Calculated properties

At the r2SCAN meta-GGA level, Pb2STe in #65 shows a ΔE vs. I41/amd order of -25.06 meV/atom.
At the B3LYP level, sodium bismuth disulfide in #59 (remark: doubtful: it includes the strain energy of another functional's geometry) shows a ΔE vs. I41/amd order of -16.07 meV/atom.